| crystal | symmetry | case | method | calculated bandgap energy [eV] |
|---|---|---|---|---|
| Ra2LaBiO6 | R-3, No. 148 | - | B1WC | 3.53 |
| Pt3Cd2Cu | P-3m1, No. 164 | - | OFR2 | 0.00 |
| TaNbBi2 | Pmm2, No. 25 | - | rev-vdW-DF2 | 0.00 |
| Pb4SnS4Se | R-3m | +2% biaxial strain in the (0001) plane | HISS | 0.50 |
| Ba2MgB2O6 | R-3m | - | DD-RSH-CAM | 8.37 |
| ThSeF2 | Pmmn, No. 59 | lattice fixed to that of ThSF2 | vdW-DF-cx | 2.18 |
| TiTaNb2N4 | P4mm, No. 99 | lattice fixed to that of HfTaNb2N4 | r2SCAN+SOC | 0.00 |
| CaAg2 | Imma, No. 74 | +3% biaxial strain parallel to (010), zero out-of-plane strain | r2SCAN meta-GGA | 0.00 |